{"compound": "V_O defect in amorphous In-Zn oxide, In/Zn = 1/2", "system": "simulation cell of 156 atoms, sample ID 3", "method": "HSE06 (relaxed in HSE06)", "remark": "a learned potential made the glass; not checked against measurements; the RPA puts such levels lower in energy", "energy of the conduction band minimum relative to the (+2/0) transition level, between each charge state's most favourable site [eV]": -0.29}
{"compound": "O_i in a-InGaZnO4 (quench rate 3 K/ps)", "system": "site with a peroxide configuration at q = 0, O–Ga bonds of 1.93 and 1.94 Å on one O, O–In of 2.25 Å and O–Zn of 2.38 Å on the other", "method": "hybrid DFT (HSE06)", "remark": "a learned potential made the glass; not checked against measurements, and a related check on crystals missed; the RPA puts such levels lower in energy; one site in one model", "(0/2-) charge transition level below the CBM [eV]": 0.80}
{"compound": "O at an interstitial site in amorphous In-Ga-Zn oxide (In:Ga:Zn = 1:1:2 at. ratio)", "system": "at a site where it rests at charge 0 as a peroxide ion, with O bonded to Ga at 1.90 Å, In at 2.47 Å, and O bonded to Ga at 1.89 Å, Zn at 2.03 Å", "method": "HISS", "remark": "a learned potential made the glass; not checked against measurements, and a related check on crystals missed; one site in one model; includes a lasting rearrangement of the glass", "(0/2-) charge transition level below the CBM [eV]": 1.21, "(0/2-) charge transition level above the VBM [eV]": 2.26}
{"compound": "O2_i molecule in a-In-Ga-Zn-O at an In:Ga:Zn atomic ratio of 4:2:3", "system": "at a site beside a void where it rests at charge 0 as a triplet O2 molecule, with O bonded to Zn at 2.35 Å, and O bonded to Zn at 2.41 Å", "method": "DD-PBE0", "remark": "a learned potential made the glass; not checked against measurements, and a related check on crystals missed; one site in one model", "(0/2-) charge transition level below the CBM [eV]": 0.48, "(0/-) charge transition level below the CBM [eV]": 0.83, "(-/2-) charge transition level below the CBM [eV]": 0.12}
{"compound": "H at an interstitial site in amorphous In-Ga-Zn oxide (In:Ga:Zn = 1:2:1 at. ratio)", "system": "simulation cell of 171 atoms, sample ID 7", "method": "HSE06 (relaxed in HSE06)", "remark": "a learned potential made the glass; not checked against measurements; the RPA puts such levels lower in energy", "depth of the (+1/-1) level below the conduction band edge with each charge state at its most stable site and only the hydride counted at -1 [eV]": -0.50, "energy of the conduction band minimum relative to the (+1/-1) transition level, between each charge state's most favourable site [eV]": -0.49}
{"compound": "N on O's site in amorphous In-Ga-Zn oxide (In:Ga:Zn = 5:1:6)", "system": "at an O site originally bonded to In at 2.14 Å, In at 2.20 Å, In at 2.21 Å", "method": "HSE06 (relaxed in HSE06)", "remark": "a learned potential made the glass; not checked against measurements, and a related check on crystals missed; the RPA puts such levels lower in energy; one site in one model", "(+/-) charge transition level below the CBM [eV]": 0.26}
{"compound": "interstitial oxygen in amorphous Ga2O3", "system": "at a site where it relaxes in charge state 0 to a peroxide ion, with O–Ga bonds of 1.86 and 2.16 Å on one O and 1.90 and 2.16 Å on the other", "method": "hybrid DFT (HSE06)", "remark": "a learned potential made the glass; not checked against measurements, and a related check on crystals missed; a single hole may be bound too weakly; one site in one model", "(0/-) charge transition level below the CBM [eV]": 0.59, "(-/2-) charge transition level below the CBM [eV]": 1.92, "(0/-) charge transition level above the VBM [eV]": 3.08, "(-/2-) charge transition level above the VBM [eV]": 1.75}
{"compound": "N dopant at the O site of amorphous In-Ga-O with cation ratio In:Ga = 3:1", "system": "O site, d(In–O) = 2.14, 2.19, 2.28 Å in the defect-free cell", "method": "HISS", "remark": "a learned potential made the glass; not checked against measurements, and a related check on crystals missed; one site in one model", "(+/-) charge transition level below the CBM [eV]": 0.60, "(+/-) charge transition level above the VBM [eV]": 2.69}
{"compound": "substitutional nitrogen impurity (N_O) in amorphous In-Ga-Zn-O of composition In:Ga:Zn = 2:2:1", "system": "O site, d(In–O) = 2.05, 2.07, 2.14 Å in the defect-free cell", "method": "DFT (r2SCAN)", "remark": "a learned potential made the glass; not checked against measurements, and a related check on crystals missed; the RPA puts such levels lower in energy; one site in one model", "(+/-) charge transition level below the CBM [eV]": 0.56}
{"compound": "an O vacancy in amorphous Ga-Zn oxide (Ga:Zn = 1:2)", "system": "156-atom sample no. 3", "method": "HISS", "remark": "a learned potential made the glass; not checked against measurements", "energy of the conduction band minimum relative to the (+2/0) transition level, between each charge state's most favourable site [eV]": 0.61}
{"compound": "self-trapped holes (a peroxide at charge +2) in amorphous In-Ga oxide (In:Ga = 1:5)", "system": "on atoms within a few Å of an O site at the top of the valence band, originally bonded to Ga at 1.82 Å, Ga at 2.07 Å, In at 2.08 Å", "method": "DD-PBE0", "remark": "a learned potential made the glass; not checked against measurements, and a related check on crystals missed; a single hole may be bound too weakly; one site in one model; a lower form of another sort isn't counted", "(2+/+) charge transition level below the CBM [eV]": 2.72, "(+/0) charge transition level below the CBM [eV]": 2.96, "(2+/+) charge transition level above the VBM [eV]": 1.66, "(+/0) charge transition level above the VBM [eV]": 1.42}
{"compound": "substitutional chlorine impurity (Cl_O) in amorphous In-Ga-Zn-O of composition In:Ga:Zn = 2:1:2", "system": "where the host O had one 2.01 Å bond to Zn and three bonds to In of 2.08, 2.19 and 2.24 Å", "method": "HISS", "remark": "a learned potential made the glass; not checked against measurements; one site in one model; the ion has left its site, so it's more like an interstitial near a neutral vacancy", "(+/-) charge transition level below the CBM [eV]": -0.16}
{"compound": "N dopant at the O site of amorphous Ga-Zn-O with cation ratio Ga:Zn = 5:1", "system": "O site, d(Ga–O) = 1.82, 1.84, 1.95 Å in the defect-free cell", "method": "HISS", "remark": "a learned potential made the glass; not checked against measurements, and a related check on crystals missed; a single hole may be bound too weakly; one site in one model; may include the glass's own relaxation; includes a lasting rearrangement of the glass", "(+/0) charge transition level below the CBM [eV]": 1.11, "(+/0) charge transition level above the VBM [eV]": 3.19}
{"compound": "O at an interstitial site in amorphous In-Ga-Zn oxide (In:Ga:Zn = 5:1:3 at. ratio)", "system": "site hosting a peroxide anion at net defect charge 0, cation–O distances 2.03 Å (Zn), 2.18 and 2.65 Å (both In) for one atom, 2.10 and 2.16 Å (both In) for the other", "method": "HISS", "remark": "a learned potential made the glass; not checked against measurements, and a related check on crystals missed; one site in one model", "(0/2-) charge transition level below the CBM [eV]": 1.06, "(0/2-) charge transition level above the VBM [eV]": 2.11}
{"compound": "O at an interstitial site in amorphous In-Ga-Zn oxide (In:Ga:Zn = 1:3:6 at. ratio)", "system": "at a site where it rests at charge 0 as a peroxide ion, with O bonded to Ga at 1.95 Å, Zn at 2.00 Å, Zn at 2.23 Å, and O bonded to In at 2.31 Å, In at 2.36 Å", "method": "HSE06 (relaxed in HSE06)", "remark": "a learned potential made the glass; not checked against measurements, and a related check on crystals missed; the RPA puts such levels lower in energy; one site in one model; includes a lasting rearrangement of the glass", "(0/2-) charge transition level below the CBM [eV]": 1.22}
{"compound": "F on O's site in amorphous In-Ga-Zn oxide (In:Ga:Zn = 1:3:2)", "system": "at an O site originally bonded to Ga at 1.89 Å, Zn at 1.99 Å, Zn at 1.99 Å, Zn at 2.00 Å", "method": "DD-PBE0", "remark": "a learned potential made the glass; not checked against measurements; one site in one model; the ion has left its site, so it's more like an interstitial near a neutral vacancy; includes a lasting rearrangement of the glass", "(+/-) charge transition level below the CBM [eV]": -0.19}